Simulation summary

When Al<sub>2</sub>YS<sub>3</sub> (#164) is calculated with PET-OMat-S (machine-learned potential) (remark: without LO-TO splitting), the highest phonon wavenumber at q = 0 (without LO–TO splitting) is 325 cm^-1.